Calculated properties

At the r²SCAN level, Mg₃Sc₂TaN₆ [C2/m] shows a theoretical band gap of 0.0 eV. According to HSE06, C8H16O5Sn [C2/c] has a theoretical band gap of 4.8 eV. According to HSE06, CaTiSn(PO4)3 [R3c] has a theoretical band gap of 2.5 eV. At the r²SCAN level, Ag₂PbCdF₆ [P2₁/c] shows a theoretical band gap of 3.3 eV. According to r²SCAN, V₁₃Rh₃ [Amm2] has a theoretical band gap of 0.0 eV. According to HSE06, Ac2NiOsO8 [P-1] has a theoretical band gap of 1.1 eV. According to HSE06, Ce₂CI₂ [R3̄m] has a theoretical band gap of 0.8 eV. According to HSE06, ZnFe₂(SeO₃)₄ [Pc] has a theoretical band gap of 3.5 eV. According to r²SCAN, La₃ZnGe [P1̄] has a theoretical band gap of 0.0 eV. At the r²SCAN level, Hf3Rh4Al [P4/mmm] shows a theoretical band gap of 0.0 eV. At the r²SCAN level, CaZn2As2 [P-3m1] shows a theoretical band gap of 0.9 eV. According to HSE06, K₂ZrTe₃O₁₂ [R3̄m] has a theoretical band gap of 3.6 eV. At the HSE06 level, TiH₂Cl₃ [P6₃/mmc] shows a theoretical band gap of 2.5 eV. At the HSE06 level, Sr₂ZnPdO₅ [Cmc2₁] shows a theoretical band gap of 1.9 eV. At the r2SCAN+rVV10 level, LiGaCl4 [I-4] shows a theoretical band gap of 5.2 eV. At the r²SCAN level, cesium aluminum sulfate [P3̄m1] shows a theoretical band gap of 6.4 eV.